DFT results

Y$_{2}$Pd$_{2}$Cu$_{3}$ [C2/m, No. 12] was studied in PET-MAD-S 1.6 (machine-learned potential), where its V/N equals 17.5 Å³/atom.
Within r2SCAN, Hg substituting for In (Hg$_\text{In}$) in rocksalt indium(III) nitride (1 in 16) is found to have a ΔE$_{sub}$ of 3.36 eV.
stannite Cu$_{2}$HgGeS$_{4}$(100) surface [I$\bar{4}$2m, No. 121] (13.6 Å film) was studied in r2SCAN, where its surface energy σ equals 0.70 J/m2.
Within r2SCAN, the (001) surface of TiTa2Nb6 [C2/m] (15.1 Å film) is found to have an electron work function of 3.89 eV.
Within HSE06+D3, Hf2S3Se [Pm] is found to have a cell parameter a of 6.131 Å, a b-axis lattice constant of 3.646 Å, a c of 6.312 Å, a ρ$_{calc}$ of 6.263 g/cm^3, an average distance from each atom to its closest neighbor of 2.551 Å and an interaxial angle β in the conventional cell of 90.12 deg.
Within HISS, ordered PbSe$_{0.4}$Te$_{0.6}$(100) surface [Immm, No. 71] (8.9 Å film) (remark: doubtful: the cells may differ in a second way, such as a distortion that only some of them made, so their differences needn't come from the stated change) is found to have an E$_{vac}$ − E$_{CBM}$ of 3.61 eV.
Within r2SCAN, PdNiSn [P2$_{1}$/m, No. 11] is found to have a density of states N(E) averaged over approximately E$_{F}$ ± 0.2 eV of 0.374 states/eV per atom.
Pd$_{2}$Au$_{3}$In$_{2}$(001) surface [C2/m, No. 12] (13.2 Å film) was studied in r2SCAN, where its average distance from each atom to its closest neighbor equals 2.787 Å, its separation of the film's two opposite outermost atomic planes equals 11.88 Å and its separation of the closest pair of atoms equals 2.778 Å.